{"formula": "bare a-HfO₂ surface", "case": "surface O atom (bonded to H and 2 Hf; donating an H bond to O; 0.5 Å below the adsorbate-free surface's top heavy atom) beside reacted acetic acid (split into C2H3O2 (on Hf) and H (on O)), coverage 0.84 per nm²", "xc": "r2SCAN ΔSCF on r2SCAN+rVV10 geometries", "remark": "its lab check passed, but had no case like this; one small patch, and a learned potential made the glass; other products may be lower", "core-level O 1s binding energy (from the vacuum level of the adsorbate-free surface, calibrated to one measured line) [eV]": 536.40, "core-level O 1s binding-energy shift (relative to the substrate's own line) [eV]": 0.80, "initial-state part of the O 1s shift (relative to the substrate's own line) [eV]": 0.01, "final-state (screening) part of the O 1s shift (relative to the substrate's own line) [eV]": 0.79}